formula & system & method & remark & result \\
\hline
gaseous MoO2(NEt2) & name: (diethylamido)dioxomolybdenum & ωB97M-V//ωB97X-D3(BJ) & - & Mo 4d character of the vertically ionized orbital 59 %; Mo 5s character of the vertically ionized orbital 19 %; O 2p character of the vertically ionized orbital 16 %; weight of the vertical-ionisation hole orbital outside the span of the occupied free-atom shells 5 %; root-mean-square radius of the orbital emptied on vertical ionisation 1.4 angstrom \\
gaseous Mo(PhEt) & name: (ethylbenzene)molybdenum & ωB97M-V//ωB97X-D3(BJ) & - & Mo 4d character of the vertically ionized orbital 92 %; root-mean-square radius of the orbital emptied on vertical ionisation 1.4 angstrom \\
gaseous Mo(CO)5(PMe3) & name: pentacarbonyl(trimethylphosphine)molybdenum & ωB97M-V//ωB97X-D3(BJ) & - & Mo 4d character of the vertically ionized orbital 67 %; O 2p character of the vertically ionized orbital 17 %; C 2p character of the vertically ionized orbital 14 %; root-mean-square radius of the orbital emptied on vertical ionisation 1.9 angstrom \\
gaseous MoBr(CO) & name: bromo(carbonyl)molybdenum & ωB97M-V//ωB97X-D3(BJ) & - & Mo 4d character of the vertically ionized orbital 52 %; Mo 5s character of the vertically ionized orbital 38 %; Br 4p character of the vertically ionized orbital 5 %; root-mean-square radius of the orbital emptied on vertical ionisation 1.6 angstrom \\
gaseous MoF2Cl3 & name: trichlorodifluoromolybdenum & ωB97M-V//ωB97X-D3(BJ) & - & Mo 4d character of the vertically ionized orbital 55 %; Cl 3p character of the vertically ionized orbital 40 %; root-mean-square radius of the orbital emptied on vertical ionisation 1.7 angstrom \\
gaseous MoOCl(OMe) & name: chloro(methoxo)oxomolybdenum & ωB97M-V//ωB97X-D3(BJ) & - & Mo 4d character of the vertically ionized orbital 65 %; Cl 3p character of the vertically ionized orbital 16 %; O 2p character of the vertically ionized orbital 14 %; root-mean-square radius of the orbital emptied on vertical ionisation 1.6 angstrom \\
gaseous Mo(CO)(PMe3) & name: carbonyl(trimethylphosphine)molybdenum & ωB97M-V//ωB97X-D3(BJ) & - & Mo 4d character of the vertically ionized orbital 68 %; O 2p character of the vertically ionized orbital 17 %; C 2p character of the vertically ionized orbital 13 %; root-mean-square radius of the orbital emptied on vertical ionisation 1.6 angstrom \\
gaseous MoF3 & name: molybdenum trifluoride & ωB97M-V//ωB97X-D3(BJ) & - & Mo 4d character of the vertically ionized orbital 78 %; F 2p character of the vertically ionized orbital 18 %; root-mean-square radius of the orbital emptied on vertical ionisation 1.2 angstrom \\
gaseous Mo(C4H6)(CO) & name: (butadiene)(carbonyl)molybdenum & ωB97M-V//ωB97X-D3(BJ) & - & Mo 4d character of the vertically ionized orbital 77 %; C 2p character of the vertically ionized orbital 12 %; O 2p character of the vertically ionized orbital 7 %; root-mean-square radius of the orbital emptied on vertical ionisation 1.6 angstrom \\
gaseous Mo(O2CH)3 & name: tris(formato)molybdenum & ωB97M-V//ωB97X-D3(BJ) & - & Mo 4d character of the vertically ionized orbital 79 %; O 2p character of the vertically ionized orbital 15 %; root-mean-square radius of the orbital emptied on vertical ionisation 1.3 angstrom \\
gaseous MoBr(CO)3 & name: bromotricarbonylmolybdenum & ωB97M-V//ωB97X-D3(BJ) & - & Mo 4d character of the vertically ionized orbital 48 %; O 2p character of the vertically ionized orbital 19 %; C 2p character of the vertically ionized orbital 13 %; Br 4p character of the vertically ionized orbital 12 %; Mo 5s character of the vertically ionized orbital 5 %; root-mean-square radius of the orbital emptied on vertical ionisation 2.0 angstrom \\
gaseous Mo(EtCp)(CO)(NO) & name: carbonyl(ethylcyclopentadienyl)(nitrosyl)molybdenum & ωB97M-V//ωB97X-D3(BJ) & - & Mo 4d character of the vertically ionized orbital 70 %; C 2p character of the vertically ionized orbital 17 %; O 2p character of the vertically ionized orbital 9 %; root-mean-square radius of the orbital emptied on vertical ionisation 1.7 angstrom \\
gaseous MoOCl(NEtMe) & name: chloro(ethylmethylamido)oxomolybdenum & ωB97M-V//ωB97X-D3(BJ) & a ground state's spin is unsure; spin-contaminated & Mo 4d character of the vertically ionized orbital 49 %; N 2p character of the vertically ionized orbital 24 %; Cl 3p character of the vertically ionized orbital 8 %; O 2p character of the vertically ionized orbital 7 %; H 1s character of the vertically ionized orbital 6 %; root-mean-square radius of the orbital emptied on vertical ionisation 1.8 angstrom \\
gaseous MoOCl(OiPr) & name: chloro(isopropoxo)oxomolybdenum & ωB97M-V//ωB97X-D3(BJ) & - & Mo 4d character of the vertically ionized orbital 65 %; Cl 3p character of the vertically ionized orbital 16 %; O 2p character of the vertically ionized orbital 15 %; root-mean-square radius of the orbital emptied on vertical ionisation 1.6 angstrom \\
gaseous Mo(iPrCp)H & name: hydrido(isopropylcyclopentadienyl)molybdenum & ωB97M-V//ωB97X-D3(BJ) & a ground state's spin is unsure & Mo 4d character of the vertically ionized orbital 81 %; C 2p character of the vertically ionized orbital 17 %; root-mean-square radius of the orbital emptied on vertical ionisation 1.5 angstrom \\
gaseous MoFCl4 & name: tetrachlorofluoromolybdenum & ωB97M-V//ωB97X-D3(BJ) & - & Mo 4d character of the vertically ionized orbital 56 %; Cl 3p character of the vertically ionized orbital 41 %; root-mean-square radius of the orbital emptied on vertical ionisation 1.8 angstrom \\
gaseous Mo(NtBu)Me2 & name: (tert-butylimido)dimethylmolybdenum & ωB97M-V//ωB97X-D3(BJ) & - & Mo 4d character of the vertically ionized orbital 66 %; Mo 5s character of the vertically ionized orbital 20 %; C 2p character of the vertically ionized orbital 9 %; root-mean-square radius of the orbital emptied on vertical ionisation 1.5 angstrom \\
gaseous MoOBr2 & name: dibromooxomolybdenum & ωB97M-V//ωB97X-D3(BJ) & - & Mo 4d character of the vertically ionized orbital 59 %; Br 4p character of the vertically ionized orbital 39 %; root-mean-square radius of the orbital emptied on vertical ionisation 1.8 angstrom \\
gaseous MoOCl(OtBu) & name: (tert-butoxo)chlorooxomolybdenum & ωB97M-V//ωB97X-D3(BJ) & - & Mo 4d character of the vertically ionized orbital 65 %; Cl 3p character of the vertically ionized orbital 15 %; O 2p character of the vertically ionized orbital 15 %; root-mean-square radius of the orbital emptied on vertical ionisation 1.6 angstrom \\
gaseous MoCpCl(CO)2 & name: dicarbonylchloro(cyclopentadienyl)molybdenum & ωB97M-V//ωB97X-D3(BJ) & a ground state's spin is unsure & Mo 4d character of the vertically ionized orbital 57 %; Cl 3p character of the vertically ionized orbital 14 %; C 2p character of the vertically ionized orbital 13 %; O 2p character of the vertically ionized orbital 12 %; root-mean-square radius of the orbital emptied on vertical ionisation 1.9 angstrom \\
gaseous Mo(C4H6)(CO)3 & name: (butadiene)tricarbonylmolybdenum & ωB97M-V//ωB97X-D3(BJ) & - & Mo 4d character of the vertically ionized orbital 65 %; O 2p character of the vertically ionized orbital 16 %; C 2p character of the vertically ionized orbital 15 %; root-mean-square radius of the orbital emptied on vertical ionisation 1.8 angstrom \\
gaseous MoMeCl & name: chloro(methyl)molybdenum & ωB97M-V//ωB97X-D3(BJ) & - & Mo 4d character of the vertically ionized orbital 54 %; Mo 5s character of the vertically ionized orbital 31 %; Cl 3p character of the vertically ionized orbital 7 %; root-mean-square radius of the orbital emptied on vertical ionisation 1.6 angstrom \\
gaseous Mo(NtBu)H & name: (tert-butylimido)hydridomolybdenum & ωB97M-V//ωB97X-D3(BJ) & - & Mo 4d character of the vertically ionized orbital 48 %; Mo 5s character of the vertically ionized orbital 34 %; N 2p character of the vertically ionized orbital 8 %; weight of the vertical-ionisation hole orbital outside the span of the occupied free-atom shells 5 %; root-mean-square radius of the orbital emptied on vertical ionisation 1.6 angstrom \\
gaseous MoOCl3 & name: trichlorooxomolybdenum & ωB97M-V//ωB97X-D3(BJ) & - & Mo 4d character of the vertically ionized orbital 58 %; Cl 3p character of the vertically ionized orbital 35 %; root-mean-square radius of the orbital emptied on vertical ionisation 1.7 angstrom \\